Computed values

compound, symmetry, system, functional, remark, result
Hg3STe2, Cmc2_1, "(010) surface plane, d_slab = 3.8 Å", LDA, doubtful: it includes the strain energy of another functional's geometry, surface energy per unit area 0.22 J/m2
PuPt2, Fd-3m, "neutral platinum vacancy, in the platinum-rich limit, using a cell of 24 atoms", LDA, doubtful: it includes the strain energy of another functional's geometry, energy of formation 2.47 eV
HfZr5C5, P-1, "neutral interstitial nitrogen atom, 33-atom simulation cell, with respect to the elemental phases", GGA-PBEsol, -, energy of formation -4.50 eV
Ti3SnC, P4/mbm, -, OFR2, -, calculated energy gap 0.00 eV
Pd3Al, P4/mbm, "neutral palladium vacancy (13-fold site), in the palladium-rich limit, using a cell of 32 atoms", GGA-PBEsol, -, energy of formation 1.65 eV
Hf2GeN, P63/mmc, "(11-20) surface, 6.4 Å film", GGA-PBEsol, -, calculated energy gap 0.00 eV
HfRh6SiP3, P-6, "neutral rhodium vacancy (11-fold site), 33-atom simulation cell, with respect to the elemental phases", r2SCAN+SOC, doubtful: it includes the strain energy of another functional's geometry, energy of formation 1.80 eV
ZrVSe4, P21, "neutral V vacancy, 24-atom cell", PBEsol+DMFT, -, largest local d moment surviving at long times in the paramagnet 1.010 μB; max. d-shell μ_inst 2.023 μB
Ba6Mg2In, Fmmm, "(010) surface plane, d_slab = 14.9 Å", HSE, -, DOS within ~0.2 eV of EF 0.782 states/eV per atom
NbIr, P4/mmm, "molybdenum dopant on a niobium site, on 1 of 16 sublattice sites", HSE, -, substitution energy E_sub 0.10 eV
Ni3GaTe2, -, "tin dopant on a gallium site in a sheet, doped with 11.1% tin", r2SCAN+SOC, -, DOS within ~0.4 eV of EF 0.593 states/eV per atom
VW8, I4/mmm, "(110) surface plane, d_slab = 6.6 Å", HSE, doubtful: it includes the strain energy of another functional's geometry, surface energy per unit area 3.84 J/m2
Nb2WMo, Fm-3m, "(110) surface, 9.0 Å film", r²SCAN, -, work function φ 4.56 eV
Nb2CrFe3, R-3m, -, vdW-DF-C09, -, calculated energy gap 0.00 eV
Fr2Ni3S4, Fmmm, "neutral nickel vacancy (site 1 of 2), calculated in a cell of 36 atoms", RS-DDH, -, calculated maximum bandgap in the neighbourhood of the Fermi energy 1.069 eV; total spin moment per cell 2 μB; maximum site-projected spin moment 0.226 μB
davemaoite (calcium metasilicate), Pm-3m, "titanium dopant on a calcium site, on 1 of 8 sublattice sites", r²SCAN, -, total spin moment per cell 2 μB; maximum site-projected spin moment 1.705 μB
GaAl7As4Sb4, R3m, "neutral gallium on the aluminum site (site 6 of 7), calculated in a cell of 48 atoms", M05-2X, -, calculated maximum bandgap in the neighbourhood of the Fermi energy 3.197 eV; calculated gap between the highest occupied and lowest unoccupied levels 3.197 eV
YAgAl4Ge2, R-3m, "(11-20) surface, 10.5 Å film", LDA, -, DOS within ~0.2 eV of EF 0.385 states/eV per atom
Mg3Y3PtCuAl, P3, "neutral Pt interstitial, 27-atom cell", HISS, -, DOS within ~0.4 eV of EF 0.520 states/eV per atom
cobalt distannide, I4/mcm, "(100) surface plane, d_slab = 12.6 Å", LDA, -, work function φ 4.49 eV
MgZnSSe, Cm, "aluminum dopant on a zinc site (site 1 of 3), on 1 of 9 sublattice sites", HSE, doubtful: it includes the strain energy of another functional's geometry, substitution energy E_sub 1.46 eV
CoPdZn6, P4/mmm, "neutral cobalt vacancy, calculated in a cell of 32 atoms", GGA-PBEsol, -, DOS within ~0.4 eV of EF 0.433 states/eV per atom
K2BaThS4, P2/m, "niobium dopant on a thorium site, on 1 of 4 sublattice sites", r²SCAN, -, unit-cell parameter a 7.640 Å; b-axis lattice constant 4.249 Å; c lattice constant 7.731 Å; mean distance between the dopant and its 6 nearest neighbours 2.606 Å; atomic volume change ΔΩ/Ω0 -2.775 %
RhCu2Al3, P4/mmm, "(110) surface plane, d_slab = 10.7 Å", GGA-PBEsol, -, DOS within ~0.2 eV of EF 0.355 states/eV per atom